DFT results

NbRu2Zn (space group Fm-3m) was studied in r²SCAN-L, where its density of states within about 0.2 eV of the Fermi energy equals 0.879 states/eV per atom and its average Fermi velocity equals 3.516 10⁵ m/s.
NbCrPt6 (space group P4/mmm) was studied in LDA, where its density of states within about 0.2 eV of the Fermi energy equals 0.812 states/eV per atom, its spin polarization near the Fermi level equals 62.95 % and its maximum site-projected spin moment equals 3.078 μ_B.
Within MS-B86bl, HfPt2Se5Te (space group P3m1) (ε_biax = -1.5% in the (0001) plane) is found to have a density of states within about 0.2 eV of the Fermi energy of 0.120 states/eV per atom.
L10 PdHg (shear strain of +1.5% between the [100] and [001] directions) was studied in rSCAN, where its density of states within about 0.2 eV of the Fermi energy equals 0.262 states/eV per atom and its average Fermi velocity equals 10.20 10⁵ m/s.
Within r²SCAN+SOC, Cs2NaZnF6 (space group Fm-3m) (remark: doubtful: the average over energy may be far from the value at the Fermi level itself, and can even change the other way) is found to have a density of states within about 0.2 eV of the Fermi energy of 0.920 states/eV per atom.
LiMgLa2Ru2Si4 (space group C222) (ε_biax = +3% in the (001) plane) was studied in HSE06, where its density of states within about 0.2 eV of the Fermi energy equals 0.558 states/eV per atom, its total energy per atom referenced to zero strain equals 17.61 meV per atom and its mean biaxial stress (tension positive) equals 4.893 GPa.
Sc2OsAg (space group P4/mmm) was studied in LDA, where its density of states within about 0.2 eV of the Fermi energy equals 0.486 states/eV per atom and its average Fermi velocity equals 5.325 10⁵ m/s.
Fe6GaSn (space group P-6m2) was studied in WC, where its density of states within about 0.2 eV of the Fermi energy equals 0.593 states/eV per atom, its spin polarization near the Fermi level equals -21.93 % and its maximum site-projected spin moment equals 2.239 μ_B.